Computed values

crystal	case	theory	remark	integrated IR intensity of a single line as high as the loss peak, per cell [km/mol]
alpha-cristobalite SiO2 (101) surface carrying 4.9 × 10¹⁴ single silanols/cm²	loss peak (mostly the O-H stretch of OH bonded to Hf; the higher in wavenumber of 2 such) in the infrared difference spectrum (after less before, reacting groups only, field normal to the surface, 20 cm-1 line width) of the step Hf-O-H* + GaMe3 → Hf-O-GaMe2* + CH4 (earlier: HfCl4 binds at O-H and loses Cl as HCl, then H2O replaces the grafted group's Cl with OH, releasing HCl (three times)), 1.6 nm² per periodic cell	r²SCAN+rVV10	not checked against measurements; the product may have lower forms	100